Simulation summary

Crystal	Space group	Method	Remark	Mixing energy relative to ZrTi3O8 and ZrTi3S8 in the Cmmm structure [meV per atom]
ZrTi3S5O3	Amm2, no. 38	GGA-PBE	doubtful: the cell and its end members may not have kept one structure	107.8